Simulation summary

IrMgSb (F-43m, #216) by DFT-PBEsol => near-Fermi-level density of states (DOS, window half-width ≈ 0.2 eV) 0.592 states/eV per atom, average v_F 6.904 10⁵ m/s, G_H 39.12 GPa, Young's modulus (Voigt–Reuss–Hill average) 105.9 GPa, elastic constant C11 169.6 GPa, elastic constant C12 95.66 GPa
RbCsO2Cl (Cm, #8) by DFT-PBEsol => near-Fermi-level density of states (DOS, window half-width ≈ 0.2 eV) 1.819 states/eV per atom
Mg2Y (Fd-3m) by hybrid DFT (HSE06) (remark: doubtful) => near-Fermi-level density of states (DOS, window half-width ≈ 0.2 eV) 0.747 states/eV per atom
GaZn2LaMg (I-4m2, #119) by rSCAN => near-Fermi-level density of states (DOS, window half-width ≈ 0.2 eV) 0.500 states/eV per atom
ordered NbGe0.25Sn0.75 (P-43m, #215) by BLYP => near-Fermi-level density of states (DOS, window half-width ≈ 0.2 eV) 1.461 states/eV per atom
TiPdZn2 (F-43m) by vdW-DF => near-Fermi-level density of states (DOS, window half-width ≈ 0.2 eV) 0.558 states/eV per atom, average v_F 3.149 10⁵ m/s
SnCd2SiAs4 (I-42m, #121), ε_[100] = +1.2%, uniaxial by vdW-DF-cx => near-Fermi-level density of states (DOS, window half-width ≈ 0.2 eV) 0.118 states/eV per atom
V2NbHfC4 (Cmmm, #65) by TM => near-Fermi-level density of states (DOS, window half-width ≈ 0.2 eV) 0.505 states/eV per atom
GaCuZr (F-43m, #216) by rMS-RPBEl => near-Fermi-level density of states (DOS, window half-width ≈ 0.2 eV) 0.091 states/eV per atom
RhAu2Zn3 (P4/mmm), on the lattice of RhNi2Zn3 by hybrid DFT (HSE06) => near-Fermi-level density of states (DOS, window half-width ≈ 0.2 eV) 0.220 states/eV per atom
CrAu2O2 (P-3m1, #164), +1% biaxial strain parallel to (0001) by hybrid DFT (HSE06) (remark: doubtful) => near-Fermi-level density of states (DOS, window half-width ≈ 0.2 eV) 0.238 states/eV per atom
Ag4SrSb2 (R-3m, #166), ε_[11-20] = +1%, uniaxial by hybrid DFT (HSE06) => near-Fermi-level density of states (DOS, window half-width ≈ 0.2 eV) 0.092 states/eV per atom, E(ε) − E(0) 0.528 meV/atom, applied uniaxial stress (σ > 0 for tension) 0.656 GPa
GaRu3 (Fm-3m, #225), at the lattice parameters of Fe3Ga by WC => near-Fermi-level density of states (DOS, window half-width ≈ 0.2 eV) 1.162 states/eV per atom, average v_F 2.172 10⁵ m/s
Sc2N (R-3m, #166) by HSEsol => near-Fermi-level density of states (DOS, window half-width ≈ 0.2 eV) 0.566 states/eV per atom
CdPtAl5 (P4/mmm) by DFT (LDA) => near-Fermi-level density of states (DOS, window half-width ≈ 0.2 eV) 0.400 states/eV per atom
Ga2Ag2LaSr (P-3m1, #164), ε_[11-20] = -1.2%, uniaxial by vdW-DF-C09 (remark: doubtful: it relaxed to a cell whose proportions differ from the given one's by over 8%) => near-Fermi-level density of states (DOS, window half-width ≈ 0.2 eV) 0.850 states/eV per atom, E(ε) − E(0) 0.815 meV/atom, applied uniaxial stress (σ > 0 for tension) -0.820 GPa